Simulation summary

[LAK with a full core hole on r²SCAN geometries] a-InZnO (In:Zn = 1:3), O atom (neighbours Zn at 1.90 Å (which has 4 O), Zn at 2.04 Å (5 O), In at 2.09 Å (5 O), Zn at 2.22 Å (5 O)), non-defective cell, melt-quench realization 2, spectrum broadened by 1 eV, photon energies calibrated using the experimental ZnO peak (remark: not checked against measurements; a learned potential made the glass): O K-edge absorption cross section at the 1st of 2 peaks = 1.06 Mb, σ_abs at O K-edge peak 2 of 2 = 0.72 Mb